Computed values

r²SCAN + spin-orbit coupling predicts that C14H10ClNO6 [P-1] has a valence spin splitting of 0.00 meV, a valence spin splitting coefficient α of 0.00 eV Å, a conduction spin splitting of 0.00 meV and a conduction spin splitting coefficient α of 0.00 eV Å. r²SCAN + spin-orbit coupling predicts that C10H18N2O7 [Pc] has a valence spin splitting of 1 meV and a conduction spin splitting of 0.00 meV. r²SCAN + spin-orbit coupling gives Hf2ZrS6 [C2/m] a valence spin splitting of 0.00 meV, a valence spin splitting coefficient α of 0.00 eV Å, a conduction spin splitting of 0.00 meV and a conduction spin splitting coefficient α of 0.00 eV Å. r²SCAN + spin-orbit coupling predicts that C15H12F3N3 [P-1] has a valence spin splitting of 0.00 meV, a valence spin splitting coefficient α of 0.00 eV Å, a conduction spin splitting of 0.00 meV and a conduction spin splitting coefficient α of 0.00 eV Å. r²SCAN + spin-orbit coupling gives Tl5Nb2S4Br9 [Immm] a valence spin splitting of 0.00 meV, a valence spin splitting coefficient α of 0.00 eV Å, a conduction spin splitting of 0.00 meV and a conduction spin splitting coefficient α of 0.00 eV Å. r²SCAN + spin-orbit coupling gives LiBr·2H2O [P21/c] a valence spin splitting of 0.00 meV, a valence spin splitting coefficient α of 0.00 eV Å, a conduction spin splitting of 0.00 meV and a conduction spin splitting coefficient α of 0.00 eV Å. r²SCAN + spin-orbit coupling gives Na3Ca3AlP4 [P63mc] a valence spin splitting of 0.00 meV and a conduction spin splitting of 0.00 meV. r²SCAN + spin-orbit coupling predicts that BaLa4Si3O13 [P63] has a valence spin splitting of 0.00 meV and a conduction spin splitting of 5 meV.